DFT results

InTi5 in Amm2 was studied in MACE-MPA-0 (machine-learned potential), where its E_form equals -0.03 eV atom⁻¹.
Pb3SrNaB3N6 in R-3m was studied in WC (remark: doubtful: it includes the strain energy of another functional's geometry), where its E_form equals -0.37 eV atom⁻¹.